Calculated properties

orthorhombic Mn<sub>3</sub>SiO<sub>8</sub> in Immm by r2SCAN+U => maximum local moment m<sub>max</sub> 2.52 μ_B, magnetisation μ<sub>0M</sub> 0.00 T, energy of the lowest non-ferromagnetic order relative to the ferromagnetic state -29 meV per magnetic atom